Computed values

When pyrrole adsorbed on amorphous Al2O3 with 7.2 OH per nm² (coverage 0.90 per nm², intact) is calculated with r2SCAN+rVV10 (remark: not checked against measurements; one small patch, and a learned potential made the glass; the surface is metastable, as it has a lower form; a bond of the surface opens), the adsorption energy (negative if bound) is -0.99 eV.
We ran HSE06-D3//r2SCAN+rVV10 on SiMe3(OMe) adsorbed on amorphous HfO2 with 6.7 OH per nm² (coverage 0.84 per nm², intact) (remark: not checked against measurements; one small patch, and a learned potential made the glass) and found that its adsorption energy (negative if bound) is -1.40 eV.
When Zr(NMe2)4 adsorbed on α-cristobalite SiO2(101) with 4.9 single silanols per nm² (coverage 0.61 per nm², intact) is calculated with ωB97M-V//r2SCAN+rVV10 (remark: the same calculation in r2SCAN+rVV10 missed its lab check; at best metastable, as a reacted form is lower in r2SCAN+rVV10), the adsorption energy (negative if bound) is -1.12 eV.
We ran RPBE-D3//r2SCAN+rVV10 on BuNH2 adsorbed on hydroxylated monoclinic ZrO2(-111), with 4.5 bridging OH per nm² (coverage 0.75 per nm², intact) (remark: not checked against measurements; a bond of the surface opens) and found that its adsorption energy (negative if bound) is -1.52 eV.
We ran r2SCAN+rVV10 on iPrOH adsorbed on TiN(111), with a full layer of O in the places of the next N (coverage 1.08 per nm², intact) (remark: not checked against measurements; an idealized termination; a bond of the surface opens) and found that its adsorption energy (negative if bound) is -0.65 eV.
We ran HSE06-D3//r2SCAN+rVV10 on MeSH adsorbed on bare anatase TiO2(101) (coverage 0.86 per nm², intact) (remark: not checked against measurements) and found that its adsorption energy (negative if bound) is -1.03 eV.
We ran rev-vdW-DF2 on Si(CH3)3(OC(CF3)(CHC(CF3)(O))) adsorbed on Ru(0001) (remark: this method missed its lab check) and found that its adsorption energy (negative if bound) is -2.79 eV and its formation energy (against CH4(g), SiH4(g), H2O(g), HF(g) and H2(g)) is 7.11 eV.
When HfCp2Cl2 adsorbed on bare Cu(111) (coverage 1.14 per nm², intact) is calculated with r2SCAN+rVV10 (remark: this method missed its lab check), the adsorption energy (negative if bound) is -1.00 eV.
When ZrCl4 adsorbed on bare NiAl(110) (coverage 1.08 per nm², intact) is calculated with vdW-DF2 (remark: the same calculation in r2SCAN+rVV10 missed its lab check), the adsorption energy (negative if bound) is -0.74 eV.
We ran r2SCAN+rVV10 on Ti(OMe)4 adsorbed on bare Si(100), with buckled dimers (p(2×2)) (coverage 0.85 per nm², intact) (remark: this method missed its lab check; counts from the monomer, though the vapour can be largely dimers) and found that its adsorption energy (negative if bound) is -2.82 eV.
When Hacac adsorbed on Si-terminated CoSi2(111) (Hacac: acetylacetone (enol)) is calculated with optB88-vdW//rev-vdW-DF2 (remark: the same calculation in rev-vdW-DF2 missed its lab check), the adsorption energy (negative if bound) is -0.87 eV and the formation energy (against CH4(g), H2O(g) and H2(g)) is 4.36 eV.
We ran rev-vdW-DF2//r2SCAN+rVV10 on AlMe2Cl adsorbed on β-Si3N4(0001) with 6.0 Cl and 6.0 NH per nm² (coverage 0.67 per nm², intact) (remark: not checked against measurements; counts from the monomer, though the vapour can be largely dimers; at best metastable, as a reacted form is lower in r2SCAN+rVV10) and found that its adsorption energy (negative if bound) is -0.38 eV.